When the reaction F* + Hf(MeCp)2Me(OMe) → Me* + Hf(MeCp)2F(OMe) (Hf(MeCp)2Me(OMe) = methoxo(methyl)bis(methylcyclopentadienyl)hafnium) on F-terminated amorphous HfO$_2$ (6.7 F nm⁻²) (1.19 nm² cell) is calculated with ωB97M-V//r2SCAN+rVV10 (remark: r2SCAN+rVV10 missed its lab check on barriers; a lower path may exist; one patch of a glass that a learned potential made; the slab has a lower form), the E$_{TS}$ − E$_{IS}$, with the adsorbed state as initial state (IS) is 1.75 eV and the TS energy relative to separated reactants is -0.43 eV.
When the reaction Ru(C5H5)Et(CO)2* + H2 → RuHEt(CO)2* + CpH on amorphous Si3N4 with 4.3 NH2 and 4.3 NH per nm², carrying the product of RuCpEt(CO)2 → RuC9H10O2* (with new covalent bonds) (1.16 nm² cell) is calculated with rev-vdW-DF2//r2SCAN+rVV10 (remark: not checked against measurements; its edge-sharing tetrahedra may be unusually reactive; one patch of a glass that a learned potential made; the reference surface relaxed to a lower form; the slab has a lower form), the E$_{TS}$ − E$_{IS}$, with the adsorbed state as initial state (IS) is 1.77 eV, the TS energy relative to separated reactants is 1.69 eV, the energy change of reaction from isolated reactants to adsorbed products is 1.15 eV, the reaction energy from the separated reactants to the separated products is 1.87 eV and the E$_{des}$ of the gaseous product is 0.73 eV.
When the reaction N-H* + HfCp(NMe2)3 → N-Hf(C5H5)(NMe2)2* + HNMe2 (HfCp(NMe2)3 = (cyclopentadienyl)tris(dimethylamido)hafnium) on Si(100)-(2×1), with one NH2 and one H on each dimer, and every NH2 on the same side of the row (1.18 nm² cell) is calculated with optB88-vdW//r2SCAN+rVV10 (remark: r2SCAN+rVV10 missed its lab check on barriers), the E$_{TS}$ − E$_{IS}$, with the adsorbed state as initial state (IS) is 0.58 eV and the TS energy relative to separated reactants is -0.34 eV.
We ran rev-vdW-DF2//r2SCAN+rVV10 on the reaction Ru(EtCp)* + H2 → RuH(EtCp)* + H* (with that H on an atom that held the fragment) on TiN(111), with a full layer of O in the places of the next N, and H on one O in three, carrying the product of O-H* + Ru(EtCp)(NC4H4) → O-Ru(EtCp)* + pyrrole (0.93 nm² cell) (remark: not checked against measurements; the precursor's own reaction is doubtful) and found that its E$_{TS}$ − E$_{IS}$, with the adsorbed state as initial state (IS) is 0.67 eV, its TS energy relative to separated reactants is 0.56 eV and its energy change of reaction from isolated reactants to adsorbed products is 0.37 eV.
When the reaction MoO2Br* + H2 → MoHO2* + HBr on disordered RuO2 layer on Ru(0001), with 3.8 OH per nm² (a model of ruthenium's native oxide), carrying the product of O-H* + MoO2Br2 → O-MoO2Br* + HBr (1.57 nm² cell) is calculated with RPBE//r2SCAN+rVV10 (remark: not checked against measurements; its electronic state is in doubt; one patch of a glass that a learned potential made), the E$_{TS}$ − E$_{IS}$, with the adsorbed state as initial state (IS) is 1.29 eV, the TS energy relative to separated reactants is 1.30 eV, the energy change of reaction from isolated reactants to adsorbed products is 1.11 eV, the reaction energy from the separated reactants to the separated products is 1.08 eV and the E$_{des}$ of the gaseous product is -0.03 eV.
We ran rev-vdW-DF2//r2SCAN+rVV10 on the reaction Rh(acac)3 → Rh(acac)2* + acac* (Rh(acac)3 = tris(acetylacetonato)rhodium) on clean Ru(0001) surface (1.57 nm² cell) (remark: r2SCAN+rVV10 missed its lab check on barriers; crowded by its periodic images; from a constrained structure, not a true saddle; the adsorbed molecule has a nearly broken bond) and found that its E$_{TS}$ − E$_{IS}$, with the adsorbed state as initial state (IS) is 0.89 eV.
When the reaction MoCl5 → MoCl5* (between the inhibitors) at a full inhibitor layer of butanal (bound by butanal → C4H7O* + ½ H2; 6.1 per nm²), less one molecule per cell, on bare Co(0001) (1.47 nm² cell) is calculated with r2SCAN+rVV10 (remark: not checked against measurements; the adsorbed precursor is ionized, so this holds only at about one per cell; the inhibitors move aside, over an unknown barrier; the reference layer relaxed to a lower form; the top may be a constrained point on the way into the layer), the E$_{TS}$ − E$_{IS}$, with the adsorbed state as initial state (IS) is 0.44 eV.
We ran rev-vdW-DF2//r2SCAN+rVV10 on the reaction N-H* + HfCp(NMe2)3 → N-Hf(NMe2)3* + CpH (HfCp(NMe2)3 = (cyclopentadienyl)tris(dimethylamido)hafnium) on α-cristobalite SiO2(101) with 4.9 NH2 per nm² (1.63 nm² cell) (remark: r2SCAN+rVV10 missed its lab check on barriers; a higher saddle may lie on the way; a lower path may exist; the slab has a lower form; the surface is metastable, as it has a lower form) and found that its E$_{TS}$ − E$_{IS}$, with the adsorbed state as initial state (IS) is 1.64 eV and its TS energy relative to separated reactants is 0.88 eV.
We ran optB88-vdW//r2SCAN+rVV10 on the reaction Ru(PhEt)(Et-chd) → C16H21Ru* + H* (by C-H scission, with further changes of bonds; Ru(PhEt)(Et-chd) = (1-ethyl-1,4-cyclohexadiene)(ethylbenzene)ruthenium) on bare C54 TiSi$_2$(001) surface (1.57 nm² cell) (remark: r2SCAN+rVV10 missed its lab check on barriers; a lower path may exist; crowded by its periodic images; other bonds change too; the adsorbed molecule has a nearly broken bond; the slab has a lower form) and found that its E$_{TS}$ − E$_{IS}$, with the adsorbed state as initial state (IS) is 0.80 eV.
We ran optB88-vdW//r2SCAN+rVV10 on the reaction Mo(cht)(CO)2* + H2 → Mo(cht)(CO)2(H2) (which leaves the surface) on amorphous Ta2O5 with 4.7 OH per nm², carrying the product of Mo(cht)(CO)3 → Mo(cht)(CO)2* + CO (1.27 nm² cell) (remark: not checked against measurements; one patch of a glass that a learned potential made; the slab has a lower form) and found that its E$_{TS}$ − E$_{IS}$, with the adsorbed state as initial state (IS) is 0.81 eV, its TS energy relative to separated reactants is 0.68 eV, its energy change of reaction from isolated reactants to adsorbed products is 0.37 eV, its reaction energy from the separated reactants to the separated products is 1.65 eV and its E$_{des}$ of the gaseous product is 1.28 eV.
When the reaction Si3H8 → SiH2(SiH3)* + SiH3* on bare Ge(100), with buckled dimers (p(2×2)) (1.28 nm² cell) is calculated with r2SCAN+rVV10 (remark: this method missed its lab check on barriers; a lower path may exist), the E$_{TS}$ − E$_{IS}$, with the adsorbed state as initial state (IS) is 0.92 eV and the TS energy relative to separated reactants is 0.14 eV.
We ran r2SCAN+rVV10 on the reaction Ru(PhEt)(Et-chd) → Ru(PhEt)* + Et-chd* (Ru(PhEt)(Et-chd) = (1-ethyl-1,4-cyclohexadiene)(ethylbenzene)ruthenium) on bare Cu(111) (1.48 nm² cell) (remark: this method missed its lab check on barriers; a higher saddle may lie on the way; its electronic state is in doubt; the path was followed in a higher electronic state; the saddle covers only part of the step; the saddle may be that of another motion) and found that its E$_{TS}$ − E$_{IS}$, with the adsorbed state as initial state (IS) is 1.01 eV and its TS energy relative to separated reactants is -0.28 eV.